{"formula": "Hg3Zn3S4Se2", "sg": "Pmm2", "case": "Cu substituting for Zn (site 3 of 3), 1 in 6", "xc": "LDA", "remark": "doubtful: it includes the strain energy of another functional's geometry", "substitution energy [eV]": 1.43}
{"formula": "Ba2Cu3O5", "sg": "Cmmm", "case": "neutral O vacancy (site 3 of 3), 50-atom cell, from the pure elements", "xc": "PBEsol", "defect formation energy [eV]": 2.34}
{"formula": "CsNaSb", "sg": "I4/mmm", "xc": "PET-MAD-S 1.6 (machine-learned potential)", "elastic constant C44 [GPa]": 6.09, "Poisson's ratio (Hill average)": 0.211, "longitudinal speed of sound in a polycrystal [km/s]": 2.577, "transverse speed of sound in a polycrystal [km/s]": 1.559, "elastic Debye temperature [K]": 147.9}
{"formula": "Rb2LiCrI6", "sg": "P-3m1", "case": "(10-10) surface, 6.8 Å film", "xc": "PBEsol+DMFT", "largest lasting moment of a d shell in the paramagnet [μB]": 3.378, "largest instantaneous moment of a d shell [μB]": 3.556}